Computed values

## single Cu adatom at an Ru-substituted B-type step of Cu(111), with every second edge atom replaced by Ru
transition-state theory on PBEsol results
remark: the same calculation in r2SCAN+rVV10 missed its lab check on barriers; the added element's arrangement is assumed
per-path rate constant for hopping along the foot of the step at 25 °C: 480000 s⁻¹
per-path rate constant for hopping along the foot of the step at 100 °C: 1.1e+07 s⁻¹
per-path rate constant for hopping along the foot of the step at 250 °C: 3.7e+08 s⁻¹
per-path rate constant for hopping along the foot of the step at 400 °C: 2.7e+09 s⁻¹